First-principles data

According to r²SCAN+rVV10, a free-standing HfO2 slab (parent phase: tetragonal P42/nmc, orientation: (110), cation layers: 6) (indexed on a 3.6 × 3.6 × 5.2 Å cell, with 1 NH3 taken up on each face per 26 Å² cell) (remark: not checked against measurements; the film left that phase as it relaxed, and what it became depends on the search) has a mean bond distance from surface OH to its 2 neighbouring cations of 2.15 angstrom and an average Bader charge per surface OH group with 2 cation neighbors of -0.70 e.
At the DFT (PBEsol) level, the Mn_i defect in anatase (O2Ti) (in the lowest form on its migration path) (remark: not checked against measurements) shows a relaxation volume ΔV_rel of the +3 charge state, Fermi energy at the valence band edge of 10.3 Å^3 and a V_rel (q = +3, EF = CBM) of 6.7 Å^3.
At the RPBE level, the Cu_Co–v_Co pair in hcp Co in P6_3/mmc (in the lowest form on its migration path) (remark: a rival form or path lies close; this method missed its lab check) shows a defect relaxation volume of -1.9 Å^3.
According to r²SCAN+rVV10, wurtzite AlN doped with Zn on 18.8% of cation sites and charge-compensated by vacancies on 6.25% of the N sites (stress-free, one quasi-random Al39Zn9N45 cell, lowest unconstrained path found for polarization reversal in 48 formula units) has a transition-state cell volume normalized per cation site of 22.08 Å^3, a c/a (TS) of 1.623 and a computed band gap (at the transition state) of 1.51 eV.